Crystal, Case, Theory, Remark, Log10 of the zero-point-corrected reverse rate per second (at 125 °C), Log10 of the zero-point-corrected reverse rate per second (at 400 °C)
an As dangling bond (backed by two Ga and one In) near the interface of Al2O3 on In0.5Ga0.5As(110), "1.0 Å into the In0.5Ga0.5As from interface 1, the upper (110) face of In0.5Ga0.5As against Al2O3, total charge 0, reaction: among the atoms of As• + HF, a step that breaks As-H and forms As-H", HISS + transition-state theory with a kT/h prefactor, one path at one site in one model; a more direct path may be much lower; not checked against measurements, -17.3, -4.7
"Si dangling bond with one back bond each to Ge, O and Si near the SiO2/Si0.5Ge0.5(001) interface (Si0.5Ge0.5 strained to Si)", "0.7 Å into the Si0.5Ge0.5 from interface 2, total charge -1, reaction: Si-H + H in a bond of the channel → bare Si + H2", HISS + transition-state theory with a kT/h prefactor, one path at one site in one model; the bonds that change differ from those named; the products have a lower arrangement; the same calculation in HSE06 missed its lab check, 10.6, 11.7
O vacancy near the amorphous SiO2/β-Ga2O3(-201) interface, "6.1 Å into the β-Ga2O3 from interface 1, total charge 0, reaction: the O vacancy + H2 → 2 H on its cations", RPBE + transition-state theory with a kT/h prefactor, one path at one site in one model; the H2 is bound to the site; not checked against measurements, -1.6, 4.6
near-interface O vacancy in SiO2/Si(001), "5.9 Å into the amorphous SiO2 from interface 1, total charge 0, reaction: Si-Si + a free H atom → Si• + H-Si, or a bridge of H", r²SCAN+rVV10 + transition-state theory with a kT/h prefactor, "one path at one site in one model; more than one step, with one saddle converged; r2SCAN's zero-point terms may not suit the hybrids; not checked against measurements", 2.5, 7.0
a regular Ge-Ge bond near the interface of GeO2 on Ge(001) (model 2), "0.0 Å into the Ge from interface 1, total charge 0, reaction: Ge-Ge + HF → Ge-F + H-Ge", HSE06 + transition-state theory with a kT/h prefactor, one path at one site in one model; may include a change elsewhere in the stack; the products have a lower arrangement; not checked against measurements, -0.9, 5.0
silicon dangling bond back-bonded to three carbon atoms near the interface of SiO2 with the (1-100) face of 4H-SiC, "0.2 Å into the 4H-SiC from interface 1, total charge 0, reaction: Si• + HF → Si-F + H", RPBE + transition-state theory with a kT/h prefactor, "one path at one site in one model; the released atom ends up bonded, not free; a higher saddle may be missing; the products have a lower arrangement; not checked against measurements", 3.6, 7.6
"germanium dangling bond with two Si back-bonds and one Ge back-bond near the SiO2/Si0.75Ge0.25(001) interface, Si0.75Ge0.25 relaxed", "0.9 Å into the Si0.75Ge0.25 from interface 1, total charge 0, reaction: Ge-H → bare Ge + H in a nearby bond", r²SCAN + transition-state theory with a kT/h prefactor, one path at one site in one model; the products have a lower arrangement; the same calculation in HSE06 missed its lab check, 10.2, 11.6
N DB with two Si back bonds near the Si3N4/GaN interfaces on the polar faces, "3.3 Å into the amorphous Si3N4 from interface 1, the Ga face, (0001), of GaN against Si3N4, total charge 0, reaction: N• + H2 → N-H + H", r²SCAN + transition-state theory with a kT/h prefactor, one path at one site in one model; not checked against measurements, 5.3, 8.6
an O vacancy near the interface of amorphous HfO2 on monolayer WS2, "6.1 Å into the amorphous HfO2 from interface 1, total charge 0, reaction: the O vacancy + H2 → 2 H on its cations", HISS + transition-state theory with a kT/h prefactor, one path at one site in one model; the H2 is bound to the site; not checked against measurements, -10.4, -0.7
Ge_2Si≡Ge• near SiO2 on relaxed Si0.25Ge0.75(001), "0.5 Å into the Si0.25Ge0.75 from interface 2, total charge 0, reaction: Ge• + HCl → Ge-Cl + H", HISS + transition-state theory with a kT/h prefactor, "one path at one site in one model; the released atom ends up bonded, not free; an end point may not be fully relaxed; more than one step, with one saddle converged; not checked against measurements", -2.6, 4.0
"threefold-coordinated Ga atom with one dangling bond and three As neighbours, near the interface between HfO2 and GaAs(110)", "1.0 Å into the GaAs from interface 1, the upper (110) face of GaAs against HfO2, total charge 0, reaction: Ga• + H2O → Ga-OH + H", r²SCAN+rVV10 + transition-state theory with a kT/h prefactor, "one path at one site in one model; the released atom ends up bonded, not free; may include a change elsewhere in the stack; not checked against measurements", -1.0, 4.9
regular Si-O bond near the interface of SiO2 on the polar faces of Al0.25Ga0.75N, "1.6 Å into the amorphous SiO2 from interface 1, the metal face, (0001), of Al0.25Ga0.75N against SiO2, total charge 0, reaction: Si-O + H2O → Si-OH + H-O", HSE06 + transition-state theory with a kT/h prefactor, one path at one site in one model; may include a change elsewhere in the stack; not checked against measurements, -26.1, -9.9
near-interface Si dangling bond with three Si back-bonds at Si2N2O/Si(001), "1.0 Å into the Si from interface 2, total charge 0, reaction: Si• + H2O → Si-OH + H", LC-ωPBE + transition-state theory with a kT/h prefactor, "one path at one site in one model; the bonds that change differ from those named; the released atom ends up bonded, not free; not checked against measurements", -5.9, 2.0
regular Al-O bond near the interface of Al2SiO5 on GaN(0001), "1.1 Å into the amorphous Al2SiO5 from interface 2, the N face, (000-1), of GaN against Al2SiO5, total charge 0, reaction: Al-O + H2 → Al-H + H-O", r²SCAN+rVV10 + transition-state theory with a kT/h prefactor, one path at one site in one model; the bonds that change differ from those named; the products have a lower arrangement; not checked against measurements, 4.8, 8.4
O vacancy near the o-HfO2(100)/a-SiO2 interface, "5.0 Å into the amorphous SiO2 from interface 1, total charge +1, reaction: Si-H-Si → Si-Si + H on a nearby anion", HSE06 + transition-state theory with a kT/h prefactor, one path at one site in one model; the end differs between HSE06 and r2SCAN; not checked against measurements, 7.8, 10.1
N vacancy near the Si3N4/polar-Al0.25Ga0.75N interfaces, "5.8 Å into the Al0.25Ga0.75N from interface 2, the N face, (000-1), of Al0.25Ga0.75N against Si3N4, total charge +2, reaction: H in the N vacancy → the vacancy + H on a nearby anion", HSE06 + transition-state theory with a kT/h prefactor, one path at one site in one model; the products have a lower arrangement; not checked against measurements, 5.2, 8.6
near-interface Si dangling bond with three Si back-bonds at HfO2/Si(001), "0.6 Å into the Si from interface 1, the upper (001) face of Si against HfO2, total charge 0, reaction: Si-H + HF → Si-F + H2", HISS + transition-state theory with a kT/h prefactor, "one path at one site in one model; an end point may not be fully relaxed; more than one step, with one saddle converged; the path dips below its end; not checked against measurements", -10.5, -0.7